- HfAs2Te3 (space group Cmc21): r2SCAN+rVV10 calculated Eg^dir 0.32 eV
- SrRe2O8 (space group I4/m): HSE06 hybrid DFT calculated Eg^dir 5.78 eV
- CoV3O6 (space group P1, no. 1): r2SCAN+U calculated Eg^dir 0.50 eV
- NaY2NbO6 (space group R3, no. 146): r2SCANh calculated Eg^dir 5.03 eV, crystallographic density Dx 4.88 g/cm³, energy relative to competing phases 79 meV/atom